Calculations on triclinic C<sub>14</sub>H<sub>12</sub>F<sub>12</sub>I<sub>2</sub>N<sub>2</sub> in #2 with r²SCAN+rVV10 yield a band-gap shift per unit pressure of -74.6 meV/GPa, a calculated derivative of the band gap with respect to ln V of 0.81 eV, a calculated hydrostatic deformation potential of the lowest direct gap (dE/d ln V) of 0.80 eV and a bulk modulus (K) of 10.9 GPa.